r2SCAN+rVV10 run on 6-atom iron cluster on the (111) surface of copper, lowest in energy among the flat-lying isomers finished: shortest Fe-Fe distance within the cluster = 2.34 Å, shortest distance to a surface Cu atom = 2.42 Å, net Bader charge on the cluster = 1.05 e, net Hirshfeld spin moment on the cluster = 19.1 μB, adhesion energy against the free cluster frozen in this shape (positive if bound) = 10.88 eV